Cu3Cr2IrO6 (C2/m) by r2SCAN+U → modulus of elasticity in shear 51 GPa, Young modulus 140 GPa
Fe(NO3)2 (P2_1/c) by r2SCAN+U+rVV10 → modulus of elasticity in shear 20 GPa, Young modulus 51 GPa
TiS (Pmmn) by r2SCAN+rVV10 → volumetric mass density 4.52 g cm⁻³, decomposition energy ΔEd (compound minus competing phases) 83 meV atom⁻¹, atomisation energy per atom 5.61 eV atom⁻¹, density of states at the Fermi level 0.21 per eV per atom; vs experiment: TiS (hexagonal, P63/mmc): density = 4.46 g/cm³ (theoretical density)
Zr5CTe3 (Cmmm) by GGA-PBEsol → ΔEf -0.75 eV atom⁻¹